We ran RPBE on the (0001) CaNi surface in P6_3/mmc, no. 194 (slab: large) and found that its DFT-RPBE adsorption energy E_ads of H is -0.48 eV, its RPBE E_ad(CO) is -0.40 eV and its RPBE adsorption energy of H relative to that of CO is -0.08 eV. When the (001) surface of W2B in I4/mcm (slab: large) is calculated with RPBE, the DFT-RPBE adsorption energy E_ads of H is -0.71 eV.